With DFT (r2SCAN), we obtain for a S substitutional on Si in zinc-blende SiGe (ordered alloy, lowest-energy configuration for each charge state) (remark: not checked against measurements) a relaxation volume (charge +2, Fermi level at the valence band top) of 4.9 Å³, a relaxation volume (charge +2, Fermi level at the conduction band bottom) of -0.7 Å³, a slope of the formation energy with tensile biaxial strain in the (001) plane (charge +2, Fermi level at the valence band top) of -34 meV/% and a slope of the formation energy with tensile strain under uniaxial stress along [110] (charge +2, Fermi level at the valence band top) of -16 meV/%.